First-principles data

PbCuZr (P6₃/mmc), (0001) biaxial strain, ε_∥ = +2.4%, ε_⊥ = 0 by rev-vdW-DF2 => mean density of states in a window of roughly ±0.2 eV centred on E_F 0.426 states/eV per atom
V₂H (C222) by r2SCAN => V/N 9.7 Å³ per atom